harmonic transition-state theory on optB88-vdW//rev-vdW-DF2 predicts that *CH2C(C)CH2 + *O → *CH2C(C)CH + *OH on Ru(10-11) (remark: the same calculation in rev-vdW-DF2 missed its lab check on barriers) has a log10 of the forward rate constant in s⁻¹ (200 °C, per site at unit coverages) of -3.1, a log10 of the forward rate constant in s⁻¹ (300 °C, per site at unit coverages) of -0.2, a log10 of the forward rate constant in s⁻¹ (400 °C, per site at unit coverages) of 1.8 and a log10 of the backward rate constant in s⁻¹ (300 °C, per site at unit coverages) of 4.0.
harmonic transition-state theory on optB88-vdW//rev-vdW-DF2 predicts that the reaction (MeCp)* + O* → cyclo[C(CH2)CHCHCHCH]* + OH* on Ir(211) (remark: the same calculation in rev-vdW-DF2 missed its lab check on barriers) has a log10 of the forward rate constant in s⁻¹ (200 °C, per site at unit coverages) of -1.6, a log10 of the forward rate constant in s⁻¹ (300 °C, per site at unit coverages) of 0.9, a log10 of the forward rate constant in s⁻¹ (400 °C, per site at unit coverages) of 2.7 and a log10 of the backward rate constant in s⁻¹ (300 °C, per site at unit coverages) of -0.5.
harmonic transition-state theory on RPBE//rev-vdW-DF2 predicts that the reaction MoH(Cp)* → MoH* + (Cp)* on Mo(111) has a log10 of the forward rate constant in s⁻¹ (200 °C) of -1.0, a log10 of the forward rate constant in s⁻¹ (300 °C) of 1.4, a log10 of the forward rate constant in s⁻¹ (400 °C) of 3.0 and a log10 of the backward rate constant in s⁻¹ (300 °C, per site at unit coverages) of 5.0.
harmonic transition-state theory on r²SCAN+rVV10//rev-vdW-DF2 predicts that AlCl3I(a) → AlCl2I(a) + Cl(a) on Al3Sc(111)-Al/Sc (remark: the same calculation in rev-vdW-DF2 missed its lab check on barriers) has a log10 of the forward rate constant in s⁻¹ (200 °C) of 10.3, a log10 of the forward rate constant in s⁻¹ (300 °C) of 10.7, a log10 of the forward rate constant in s⁻¹ (400 °C) of 10.9 and a log10 of the backward rate constant in s⁻¹ (300 °C, per site at unit coverages) of 3.5.
harmonic transition-state theory on rev-vdW-DF2 gives the reaction hfac* + O* → CF3C(O)CC(CF3)O* + OH* on Rh(211) (hfac: hexafluoroacetylacetonate) (remark: this method missed its lab check on barriers; the barrier may be too low, as DFT didn't follow the whole path) a log10 of the forward rate constant in s⁻¹ (200 °C, per site at unit coverages) of 0.4, a log10 of the forward rate constant in s⁻¹ (300 °C, per site at unit coverages) of 2.7, a log10 of the forward rate constant in s⁻¹ (400 °C, per site at unit coverages) of 4.4 and a log10 of the backward rate constant in s⁻¹ (300 °C, per site at unit coverages) of 4.2.
harmonic transition-state theory on rev-vdW-DF2 predicts that OSiO(ads) → SiO(ads) + O(ads) on Si-terminated C54-phase TiSi2(111) (remark: this method missed its lab check on barriers; the surface itself rearranges) has a log10 of the forward rate constant in s⁻¹ (200 °C) of 7.4, a log10 of the forward rate constant in s⁻¹ (300 °C) of 8.4 and a log10 of the forward rate constant in s⁻¹ (400 °C) of 9.1.
harmonic transition-state theory on rev-vdW-DF2 gives the reaction MoCl2* → MoCl* + Cl* on Si-terminated hexagonal MoSi2(10-11) (remark: this method missed its lab check on barriers; a bond is so stretched that an adsorbate may be little more than its pieces; the barrier may be too low, as DFT didn't follow the whole path; the barrier may be far too high, as the path may not begin at the reactant's lowest pose; the path may not begin at the reactant's pose) a log10 of the forward rate constant in s⁻¹ (200 °C) of 8.0, a log10 of the forward rate constant in s⁻¹ (300 °C) of 8.8 and a log10 of the forward rate constant in s⁻¹ (400 °C) of 9.3.